At the transition-state theory on r2SCAN+rVV10 level, the reaction [C2F3O2]* + MoO2Cl2 → Cl* + [C2F3O2]MoO2Cl* at a full inhibitor layer of CF3COOH (bound by CF3COOH → C2O2F3* + ½ H2; 5.6 per nm²) on bare TiN(100) (1.78 nm² cell, gas at 10 Pa) (remark: not checked against measurements; from a constrained structure, not a true saddle; the final products' energy is unknown; with estimated vibrations) shows a log10 of the net rate per site in s⁻¹ at 250 °C, ignoring competing reactions of -30.9, a log10 of the net rate per site in s⁻¹ at 400 °C, ignoring competing reactions of -24.5 and a log10 of the net rate per site in s⁻¹ at 550 °C, ignoring competing reactions of -20.4.